Calculated properties

Q: What does hybrid DFT (HSE06) give for Au1 In2 Pt1 Ti2 (P-6m2, No. 187)?
A: The lowest optical phonon at the zone centre (negative if imaginary) is 55.41 cm⁻¹.

Q: What does DFT (LDA) give for α-PbO (P4/nmm) (+1.6% uniaxial strain along [100])?
A: The lowest optical phonon at the zone centre (negative if imaginary) is 90.51 cm⁻¹.

Task: estimate the DFT (r2SCAN) result for Hf3Ge3N8 (R-3m) (+3% biaxial strain in the (11-20) plane, other dimensions held).
Answer: lowest optical phonon at the zone centre (negative if imaginary) 35.50 cm⁻¹, mean electronic relative permittivity 7.985 and long-wavelength refractive index (mean over directions) 2.826

Task: estimate the r2SCAN+rVV10 result for Ni5 Sb1 Te2 (I4/mmm, No. 139) (at a pressure of 2 GPa).
Answer: lowest optical phonon at the zone centre (negative if imaginary) 72.72 cm⁻¹